Computed values

* A15 PtTi3: r2SCAN+rVV10 formation enthalpy -0.69 eV atom⁻¹
* La2GeI2 [R-3m]: r2SCAN+rVV10 formation enthalpy -1.49 eV atom⁻¹
* AcS3Y [Pnma]: r2SCAN+rVV10 formation enthalpy -2.52 eV atom⁻¹
* Ac3Sr [Pm-3m]: GGA-PBE formation enthalpy 0.05 eV atom⁻¹
* TbScCl6 [R-3]: r2SCAN+rVV10 formation enthalpy -2.57 eV atom⁻¹
* Ac2GdO6Y [P21/c]: r²SCAN formation enthalpy -3.70 eV atom⁻¹
* Nb4NiP [P4/mcc]: r²SCAN formation enthalpy -0.50 eV atom⁻¹
* zirconium nitride fluoride [Pmmn]: r²SCAN formation enthalpy -2.76 eV atom⁻¹
* KN2Ta [P4/nmm]: r²SCAN formation enthalpy -1.02 eV atom⁻¹
* BeCaGe [P4/nmm]: r2SCAN+rVV10 formation enthalpy -0.46 eV atom⁻¹
* AsLiS2Tm2 [P-3m1]: r²SCAN formation enthalpy -2.00 eV atom⁻¹
* B4MgOs3 [Cmcm]: r²SCAN formation enthalpy -0.26 eV atom⁻¹
* B2MgO6Pb [R-3]: r2SCAN+rVV10 formation enthalpy -2.30 eV atom⁻¹
* B2Os2RhY [Cmmm], nonmagnetic calculation: r²SCAN formation enthalpy -0.52 eV atom⁻¹
* B4La2Ru5 [Fmmm]: r²SCAN formation enthalpy -0.49 eV atom⁻¹
* Al6CaMg2O12 [P-6]: r²SCAN formation enthalpy -3.21 eV atom⁻¹
* calcium-ferrite-type CaGa2O4 [Pnma]: r²SCAN formation enthalpy -2.45 eV atom⁻¹
* Al2Cu2HTe4 [P1]: r²SCAN formation enthalpy -0.22 eV atom⁻¹
* Ag2Au3S5 [C2/m]: r²SCAN formation enthalpy -0.12 eV atom⁻¹
* NdNi2P2 [I4/mmm]: r²SCAN formation enthalpy -1.06 eV atom⁻¹
* Ge2IrLa [Cmcm]: r²SCAN formation enthalpy -0.90 eV atom⁻¹
* rock-salt ThN [Fm-3m]: GGA-PBE formation enthalpy -1.54 eV atom⁻¹; vs measured: formation enthalpy = -389 kJ/mol (NaCl type)
* Sr-hardystonite (strontium zinc silicate): r²SCAN formation enthalpy -3.02 eV atom⁻¹
* BaTb2PdO5 [P4/mbm]: r²SCAN formation enthalpy -2.98 eV atom⁻¹